DFT results

HgSn$_{12}$Se$_{24}$ in R-3, No. 148
functional: GGA-PBEsol
enthalpy of formation: -0.3 eV per atom

Al$_{7}$O$_{2}$ in P-3m1, No. 164
functional: r2SCAN+rVV10
mass per unit volume: 3.04 g/cm³
E$_{coh}$ per atom: 4.70 eV per atom
Fermi-level density of states: 0.268 per eV per atom

Sr$_{3}$IrO$_{6}$ in P-31c, No. 163
functional: r2SCAN, with faces that a learned potential relaxed and DFT didn't
5 nm particle formation energy from slabs optimized with a machine learning potential rather than DFT: -2.149 eV per atom

Ti2Ir3Zn in C2/m, (310) surface
functional: RPBE
RPBE adsorption energy of CO: -1.74 eV

Ti$_{3}$ReNiCu$_{3}$ in P4mm, No. 99
functional: r²SCAN
average vacancy-set energy: 2.05 eV

CaY$_{8}$MgSi$_{6}$O$_{26}$ in P3, No. 143
functional: G0W0 from r2SCAN
calculated G₀W₀ quasiparticle band gap: 7.11 eV

Y$_{12}$ScMg$_{45}$ in R3m, No. 160
functional: r²SCAN
mass per unit volume: 2.54 g/cm³
energy relative to competing phases: 20 meV atom⁻¹
E$_{coh}$ per atom: 2.32 eV per atom
Fermi-level density of states: 0.65 per eV per atom

WPd$_{3}$ in I4/mmm, No. 139
functional: r²SCAN
mass per unit volume: 14.14 g/cm³
energy relative to competing phases: 96 meV atom⁻¹
E$_{coh}$ per atom: 5.06 eV per atom
Fermi-level density of states: 0.64 per eV per atom

HgMnTeO$_{6}$ in P312, No. 149
functional: r²SCAN
mass per unit volume: 7.19 g/cm³

Fe$_{5}$AlSi$_{4}$ in P4/mmm, No. 123
functional: r²SCAN
mass per unit volume: 6.71 g/cm³
energy relative to competing phases: 18 meV atom⁻¹
E$_{coh}$ per atom: 4.84 eV per atom
Fermi-level density of states: 0.19 per eV per atom

(01-12) ScTi$_{2}$Mo$_{2}$Tc$_{2}$ surface in R-3m, No. 166
functional: r²SCAN
work function φ: 3.2 eV

La$_{4}$V$_{3}$O$_{12}$(PO$_{4}$) in P1, No. 1
functional: r²SCAN
STH binding energy: 0.83 eV
self-trapped hole level depth: 2.10 eV

TlBaHfTaO$_{6}$ in F-43m, No. 216
functional: G0W0 with the Bethe-Salpeter equation (from r2SCAN)
remark: estimated for the indirect exciton, with the direct one at 3.60 eV
calculated G0W0+BSE optical gap: 3.34 eV

(010) CsNaBa$_{2}$Hg$_{2}$Te$_{2}$Se$_{2}$F$_{2}$ surface in C2/m, No. 12
functional: r²SCAN
surface energy γ: 0.2 J/m2

Zr9C6As4 in R-3m
functional: r²SCAN
enthalpy of formation: -0.9 eV per atom

CaHfN$_{2}$ in P4/nmm, No. 129
functional: r²SCAN
cell volume per atom: 16 Å³ per atom

GaVSiO$_{5}$ in Pnma, No. 62
functional: r²SCAN
cell volume per atom: 11 Å³ per atom

HgZn$_{3}$O$_{4}$ in Pmn2$_{1}$, No. 31, H interstitial defect
functional: the study of a defect (r2SCAN, against HSE06's band edges)
ΔH$_{f}$ of the defect at E$_{F}$ = E$_{VBM}$ + E$_{g}$/2 in its most favorable growth limit: -0.04 eV

Dy2O3 in Ia-3
functional: SCAN
mass per unit volume: 8.44 g/cm³
lab value: density 8.16 g/cm³

ReOs2Ir in Cmcm
functional: r²SCAN
cell volume per atom: 14 Å³ per atom

Ba$_{4}$SiN$_{4}$ in P-43n, No. 218
functional: r2SCAN+rVV10
magnetic moment per atom: 0.0 μB per atom

Pd$_{5}$PtSnSi$_{2}$ in P2$_{1}$2$_{1}$2$_{1}$, No. 19
functional: r²SCAN
enthalpy of formation: -0.6 eV per atom

(11-20) Ta$_{5}$N$_{6}$ surface in P6$_{3}$22, No. 182, slab: large
functional: r²SCAN
r2SCAN-calculated hydrogen adsorption energy ΔE_H: -1.11 eV
r2SCAN-calculated nitrogen adsorption energy ΔE_N: -1.92 eV
r2SCAN adsorption energy of H relative to that of N: 0.81 eV

HfSnO$_{4}$ in Cmmm, No. 65
functional: r²SCAN
self-trapped hole level depth: 1.39 eV
STH binding energy: 0.29 eV
STH level depth on oxygen: 1.39 eV